crystal & space group & case & theory & remark & defect formation energy [eV] \\
\hline
AlCuPt$_2$ & P4/mmm & Al$_{Cu}^{×}$ center, 32-atom supercell, referenced to the pure elements & r²SCAN & doubtful: it includes the strain energy of another functional's geometry & -1.6 \\
Ga$_3$BP$_3$Sb & P3m1 & P$_{Ga}^{×}$ center (site 2 of 3), 32-atom supercell, referenced to the pure elements & GGA-PBEsol & - & 2.2 \\
PtTe2 & P-3m1 & neutral H interstitial, 27-atom cell, Te-rich & GGA-PBE & doubtful: it includes the strain energy of another functional's geometry & 1.0 \\
ZnMgO$_2$ & P3m1 & V$_{Zn}^{×}$ center (site 3 of 3), 48-atom supercell, referenced to the pure elements & r²SCAN & - & 5.4 \\